Computed values

compound, case, theory, height above the mid-plane of the sheet [Å], Bader charge on the Sr atom [e], Sr magnetic moment (Hirshfeld) [Bohr magnetons], total spin moment M_tot [Bohr magnetons], shortest strontium–oxygen distance [Å], shortest strontium–sulfur distance [Å]
one Sr atom on suspended single-layer 1H-WS2 with one O substituting for S on the upper side, at the saddle point for penetration through the sheet, r2SCAN+rVV10, 0.71, 1.29, 0.03, 0.0, 2.12, 2.69